Computed values

Within DFT-HSE06, tetragonal cadmium thioaluminate [I4/m] is found to have a ρ of 2.970 g/cm^3, a mean nearest-neighbour (NN) spacing of 2.319 Å, a lattice parameter along the a axis of 7.405 Å, a c-axis lattice parameter of 6.009 Å and a mean interatomic distance between aluminum and its 4 nearest neighbouring atoms of 2.267 Å. In the lab, CdAl2S4 (thiogallate, I-4) shows a density of 3.06 g/cm³. Within DFT-r2SCAN, rhombohedral barium tin oxide [R3̄] is found to have a ρ of 6.240 g/cm^3, a mean nearest-neighbour (NN) spacing of 2.175 Å, a lattice parameter along the a axis of 5.690 Å, a c-axis lattice parameter of 17.31 Å and a mean Sn-site bond distance (CN = 6) of 2.098 Å. When BaSnO3 (Pm-3m) is measured, the density is 7.24 g/cm³. Within DFT-r2SCAN, ScGa2Zr3N6 [C2/m] is found to have a ρ of 6.563 g/cm^3, a mean nearest-neighbour (NN) spacing of 2.185 Å, a lattice parameter along the a axis of 10.10 Å, a unit-cell edge length b of 4.504 Å, a c-axis lattice parameter of 6.374 Å and a conventional unit-cell parameter β of 108.8 degrees. tetragonal Li₃AgBr₂ [I4/mmm] was studied in DFT-HSE06, where its ρ equals 3.806 g/cm^3, its mean nearest-neighbour (NN) spacing equals 2.692 Å, its lattice parameter along the a axis equals 3.841 Å, its c-axis lattice parameter equals 17.06 Å and its mean Li-site bond distance (CN = 6) equals 2.760 Å. tetragonal CdInGa₄ [I4̄m2] was studied in DFT-r2SCAN, where its ρ equals 6.709 g/cm^3, its mean nearest-neighbour (NN) spacing equals 2.778 Å, its mean interatomic distance between indium and its 16 nearest neighbouring atoms equals 3.385 Å and its mean interatomic distance between cadmium and its 16 nearest neighbouring atoms equals 3.383 Å. Within DFT-r2SCAN, cubic LaGa₂ [Fd3̄m] is found to have a ρ of 7.118 g/cm^3, a mean nearest-neighbour (NN) spacing of 3.006 Å, a lattice parameter along the a axis of 8.039 Å and a mean Ga-site bond distance (CN = 6) of 2.842 Å. Within DFT-r2SCAN, orthorhombic AgCuAlIn₃ [I2₁2₁2₁] is found to have a ρ of 7.147 g/cm^3, a mean nearest-neighbour (NN) spacing of 2.673 Å, a lattice parameter along the a axis of 6.245 Å, a unit-cell edge length b of 6.249 Å, a c-axis lattice parameter of 12.93 Å and a mean interatomic distance between indium and its 10 nearest neighbouring atoms of 2.999 Å. rhombohedral CaSb₂SnO₆ [R3] was studied in DFT-PBEsol, where its ρ equals 5.274 g/cm^3, its mean nearest-neighbour (NN) spacing equals 2.055 Å, its lattice parameter along the a axis equals 5.915 Å, its c-axis lattice parameter equals 15.53 Å and its mean Sb-site bond distance (CN = 6) equals 2.472 Å. Within DFT-r2SCAN, L12 Ni₃In ([001] axis strained uniaxially by +1.2%) is found to have a ρ of 9.519 g/cm^3, a mean nearest-neighbour (NN) spacing of 2.604 Å, a shortest In–neighbor distance in the first coordination shell of 2.604 Å, a maximum first-shell In–neighbour separation r_max of 2.625 Å and an average transverse strain of -0.452 %. Within DFT-r2SCAN, orthorhombic Ta₃Cr [Immm] is found to have a ρ of 15.03 g/cm^3, a mean nearest-neighbour (NN) spacing of 2.673 Å, a lattice parameter along the a axis of 3.170 Å, a unit-cell edge length b of 4.590 Å, a c-axis lattice parameter of 9.032 Å and a mean Ta-site bond distance (CN = 14) of 2.964 Å. rhombohedral CdGaAsSe [R3m] was studied in DFT-r2SCAN, where its ρ equals 5.471 g/cm^3, its mean nearest-neighbour (NN) spacing equals 2.503 Å, its lattice parameter along the a axis equals 4.116 Å, its c-axis lattice parameter equals 20.85 Å and its mean Ga-site bond distance (CN = 4) equals 2.481 Å. Within DFT-PBEsol, monoclinic ordered SnSe₀.₅S₀.₅ [Cm] is found to have a ρ of 4.786 g/cm^3, a mean nearest-neighbour (NN) spacing of 2.640 Å, a lattice parameter along the a axis of 15.87 Å, a unit-cell edge length b of 3.813 Å, a c-axis lattice parameter of 11.24 Å and a conventional unit-cell parameter β of 134.7 degrees.